With r2SCAN meta-GGA, we obtain for tetragonal NdAu2Si2 in I4/mmm a formation energy of -0.66 eV/atom.